Task: estimate the hybrid DFT (HSE06) result for Cu2HfTe3 (P2_1/m).
Answer: calculated layer band gap 0.57 eV

Q: What does hybrid DFT (HSE06) give for zirconium(IV) selenide (ZrSe2) (R-3m)?
A: The calculated layer band gap is 1.19 eV.

Q: What does r²SCAN+rVV10 give for BaS2F10 (C2/c)?
A: The calculated layer band gap is 5.33 eV and the calculated layer least direct gap is 5.34 eV.

Q: What does hybrid DFT (HSE06) give for NaNbOBr4 (C2)?
A: The calculated layer band gap is 2.67 eV.

Q: What does hybrid DFT (HSE06) give for MgGeS3 (P21/c)?
A: The calculated layer band gap is 3.89 eV.

Q: What does hybrid DFT (HSE06) give for MnPt2Te6 (C2/m)?
A: The calculated layer band gap is 0.16 eV.

Task: estimate the hybrid DFT (HSE06) result for Pb2CdI6 (P-31m).
Answer: calculated layer band gap 3.33 eV

Task: estimate the hybrid DFT (HSE06) result for ordered InBr0.5Cl0.5 (Amm2).
Answer: calculated layer band gap 3.18 eV

Q: What does hybrid DFT (HSE06) give for ScSiTe3 (P-31m)?
A: The calculated layer band gap is 1.35 eV.

Task: estimate the hybrid DFT (HSE06) result for lithium propanoate (C3H5LiO2) (P2_1/c).
Answer: calculated layer band gap 6.68 eV

Q: What does hybrid DFT (HSE06) give for Mg2Ga2Se5 (P-3m1)?
A: The calculated layer band gap is 1.59 eV.

Q: What does r²SCAN+rVV10 give for SnSb2Te4 (R-3m)?
A: The calculated layer band gap is 0.76 eV, the calculated layer least direct gap is 0.77 eV and the calculated layer band gap with spin-orbit coupling is 0.46 eV.